Computed values

Q: What does rev-vdW-DF2 give for the reaction Ni(dmap)2* → Ni(dmap)* + dmap* on Al/Ni-terminated NiAl(110) precovered with 1.8 dmap per nm² (1.64 nm² cell, dmap: 1-dimethylamino-2-propoxide) (remark: the layer rearranges into a higher form than its reference, and a lower one may exist; the search may have missed a lower arrangement of the layer; DFT didn't follow the whole path)?
A: The TS Ni···O distance (bond cleavage) is 1.93 Å, the abs(ν_imag) at the TS, rigid slab is 64 cm⁻¹, the net QTAIM charge on the adsorbate in the transition state is -0.53 e and the zero-point energy correction to the forward activation energy is -0.05 eV.